Computed values

- 2H-Si0.5Ge0.5: PBEsol energy of formation 0.03 eV per atom
- hafnium silicate (Cmmm), (010)-oriented surface, 16.4 Å slab: r2SCAN ionization potential 7.32 eV
- YScSi2O7 (C2): PBEsol calculated widest gap near the Fermi level 4.585 eV, calculated gap between filled and empty levels 4.585 eV
- ordered W0.75Mo0.25 (R-3m), (0001)-oriented surface, 3.7 Å slab: r2SCAN density of states within about 0.2 eV of the Fermi level 0.889 states/eV per atom
- ordered Hf0.5Zr0.5S1.5Se0.5 (Pm), Cl_S center (site 3 of 3), substitution level 1/12: PBE+D3(BJ) substitution energy -0.27 eV
- ordered In0.5Al1.5NP (Pm): PBE energy of formation -0.53 eV per atom
- lithium iron arsenide (P4/nmm), (100)-oriented surface, 7.5 Å slab: r²SCAN+rVV10 (remark: doubtful) density of states within about 0.2 eV of the Fermi level 0.917 states/eV per atom
- CdLiPt3Zn3 (P-4m2), neutral V_Zn center (next to 4 Cd, 4 Pt and 4 Zn), supercell size: 32 atoms, reference: pure elements: WC (remark: doubtful: it includes the strain energy of another functional's geometry) defect formation energy 0.75 eV